Computed values

| formula | symmetry | case | theory | remark | result |
|---|---|---|---|---|---|
| Y₃InN₄ | R-3m | - | SevenNet-0 (machine-learned potential) | - | elastic stiffness constant C44 54.34 GPa; Poisson's ratio ν_H in the Hill approximation 0.311; longitudinal wave velocity of the polycrystalline aggregate 5.919 km s⁻¹; transverse wave speed c_T in a polycrystalline solid 3.102 km s⁻¹; Debye temperature (elastic) 424.5 K |
| SnPt₂S₂Te₃Se | - | two-dimensional structure, uniaxially strained by +1.2% along a shortest lattice vector | DFT-r2SCAN | - | m_h* (harmonic average over directions) 0.863 m_0; elastic strain energy 1.274 meV/atom; 2D uniaxial stress σ (positive in tension) 0.835 N/m |
| HfTi3O8 | Immm | +0.75% uniaxial strain along [010] | PET-OMAD-S (machine-learned potential) | - | elastic strain energy 0.692 meV/atom; σ (uniaxial, tension positive) 2.755 GPa |
| Cu3Au-type PtNi₃ | - | at 2 GPa | DFT-PBE | - | lowest Γ-point phonon frequency excluding acoustic modes (imaginary reported as negative) 153.1 cm⁻¹ |
| Li₂I₃ | R-3c | - | DFT (LDA) | - | density of electronic states g(E) within roughly 0.2 eV on either side of the Fermi level 0.975 states/eV per atom |
| cubic perovskite CaNbO3 | Pm-3m | - | MACE-MPA-0 (machine-learned potential) | - | lowest Γ-point phonon frequency excluding acoustic modes (imaginary reported as negative) -137.8 cm⁻¹ |
| YAlN2 | P3m1 | - | HSE06@PBE | - | theoretical minimum direct band gap 3.697 eV |
| SbTe₃ | R3m | at 8 GPa | PBE+D3 | - | density of electronic states g(E) within roughly 0.2 eV on either side of the Fermi level 0.601 states/eV per atom; average electron speed at the Fermi level 8.357 10⁵ m/s |
| Sn3SeTe2 | P-3m1 | -2.25% biaxial strain in the (0001) plane, other dimensions held | WC | - | elastic strain energy 11.35 meV/atom; mean biaxial stress (tension positive) -2.856 GPa |
| TaHf₂C₃ | Immm | - | DFT-PBE | - | crystal density 13.13 g/cm3; mean nearest-neighbor separation 2.279 Å; lattice parameter along the a axis 3.244 Å; unit-cell parameter b 4.592 Å; lattice constant c 9.749 Å; Hf-site bond length averaged over the 6 nearest neighbours 2.308 Å |
| Ba₃ZrRu₂O₉ | P6₃/mmc | -3.6% (0001) biaxial strain | DFT-PBEsol | - | density of electronic states g(E) within roughly 0.4 eV on either side of the Fermi level 0.421 states/eV per atom; mean biaxial stress (tension positive) -10.78 GPa |
| BeZnSeTe | P3m1 | - | WC | - | m_h* (harmonic average over directions) 0.290 m_0 |
| NbS₂ | - | two-dimensional structure, in-plane strain: +3%, biaxial | DFT-PBEsol | - | mean nearest-neighbor separation 2.485 Å; thickness d from the bottommost to the topmost atom 3.051 Å; shortest Nb nearest-neighbour distance 2.485 Å; distance from Nb to its farthest first-shell neighbor 2.485 Å |
| ZrNbCN | P4/mmm | - | rev-vdW-DF2 | - | Debye temperature (elastic) 712.9 K |
| MoZr5N6 | P-6m2 | - | DFT-PBEsol | - | density of electronic states g(E) within roughly 0.4 eV on either side of the Fermi level 0.413 states/eV per atom |
| Ta4CN | P312 | +0.8% biaxial strain in the (11-20) plane | DFT-PBEsol | - | lattice parameter along the a axis 5.338 Å; lattice constant c 9.903 Å; crystal density 15.40 g/cm3; mean nearest-neighbor separation 2.154 Å; shortest Ta nearest-neighbour distance 2.150 Å; distance from Ta to its farthest first-shell neighbor 2.176 Å |
| Cr₂PI | Pmn2₁ | - | SevenNet-l3i5 (machine-learned potential) | doubtful | lowest Γ-point phonon frequency excluding acoustic modes (imaginary reported as negative) 87.22 cm⁻¹ |
| rutile VO₂ | P4₂/mnm | uniaxially strained by -1% along [001] | DFT (LDA) | - | magnetic moment per atom 0.20 μB/atom |
| Mo₂CuNiAl₈ | P4/mmm | (100) biaxial strain, ε_∥ = -3.6%, ε_⊥ = 0 | EAM (force field) | - | elastic strain energy 27.13 meV/atom; mean biaxial stress (tension positive) -6.242 GPa |
| Ge₅Se₂Te₃ | R-3m | at 1 GPa | TPSS | - | mean atomic volume 24.7 A^3/atom |
| HfZrSn2Te8 | - | sheet | DFT-PBE | - | density of electronic states g(E) within roughly 0.2 eV on either side of the Fermi level 0.312 states/eV per atom |
| Ti₃W₂Al₁₁ | P4mm | - | PET-MAD-S 1.6 (machine-learned potential) | - | mean atomic volume 15.3 A^3/atom |
| MgBi₂TiO₆ | R-3 | -1.5% (0001) biaxial strain | vdW-DF | - | elastic strain energy 4.767 meV/atom; mean biaxial stress (tension positive) -4.000 GPa |
| InAl₃N₄ | P3m1 | lattice fixed to that of GaAl₃N₄ | DFT-PBE | - | lowest Γ-point phonon frequency excluding acoustic modes (imaginary reported as negative) 87.50 cm⁻¹; average ε_∞ 5.121 |
| Fe₅Co₃Pt₂ | P4/mmm | - | PET-OMat-S (machine-learned potential) | - | E_form -0.09 eV/atom |
| NbBGe₂ | R3m | at 15 GPa | DFT-PBEsol | - | mean atomic volume 13.7 A^3/atom |
| Sr₂TiRuO₆ | I4/m | - | MACE-MPA-0 (machine-learned potential) | without LO-TO splitting | highest optical phonon frequency at Γ 697 cm⁻¹ |
| ZrH | P4₂/mmc | lattice fixed to that of TiH | DFT-PBE | - | density of electronic states g(E) within roughly 0.2 eV on either side of the Fermi level 0.456 states/eV per atom; average electron speed at the Fermi level 4.535 10⁵ m/s |
| CsYHgSe3 | Cmcm | +2% biaxial strain in the (001) plane, other dimensions held | DFT-r2SCAN | - | m_h* (harmonic average over directions) 0.509 m_0; elastic strain energy 4.288 meV/atom; mean biaxial stress (tension positive) 1.077 GPa |
| Ba₂ZrSnO₆ | P4/mmm | (001) biaxial strain, ε_∥ = +1%, ε_⊥ = 0 | DFT-PBEsol | - | lowest Γ-point phonon frequency excluding acoustic modes (imaginary reported as negative) 81.59 cm⁻¹ |
| YHF | F-43m | - | MACE-MPA-0 (machine-learned potential) | - | lowest Γ-point phonon frequency excluding acoustic modes (imaginary reported as negative) 173.7 cm⁻¹ |
| MnSiN₂ | Pna2₁ | ferromagnetic | mBJ | - | largest local magnetic moment (spin contribution) 4.349 μB |